Simulation summary

compound, space group, case, method, remark, work function φ [eV]
Sc₅SiSe₄, I4/m, "(100) surface, 17.1 Å thick", HSEsol, -, 2.93
RuCr₃, P4/mmm, "(110) surface, 8.0 Å thick", GGA-PBEsol, doubtful, 5.01